* MgZn2-type KNa2(10-10) surface, slab thickness = 6.3 Å: HSE06 DOS near E_F (about ±0.2 eV) 0.574 states/eV per atom
* Hf3NbAl2C2(11-20) surface (P3m1, no. 156), slab thickness = 6.4 Å: r2SCAN DOS near E_F (about ±0.2 eV) 0.534 states/eV per atom
* Ag3Cu2 (P4mm, no. 99): LDA DOS near E_F (about ±0.2 eV) 0.299 states/eV per atom
* Mg2LaSnGe, (100)-oriented film, around 9 angstroms thick, outermost magnesium swapped out for indium: PBEsol (remark: doubtful) DOS near E_F (about ±0.2 eV) 0.530 states/eV per atom
* BaPt2In (P6_3/mmc, no. 194): optB88-vdW (remark: doubtful) DOS near E_F (about ±0.2 eV) 0.409 states/eV per atom
* HfZr2TiN4(110) surface (P4mm, no. 99), slab thickness = 6.7 Å: HSE06 (remark: doubtful) DOS near E_F (about ±0.2 eV) 0.302 states/eV per atom
* Pt7Ag5(100) surface (P2/m, no. 10), slab thickness = 11.9 Å: BLYP DOS near E_F (about ±0.2 eV) 0.877 states/eV per atom
* Ca6ZnGa (I4/mmm), (100) surface, 10.5 Å film: LDA (remark: doubtful) DOS near E_F (about ±0.2 eV) 0.903 states/eV per atom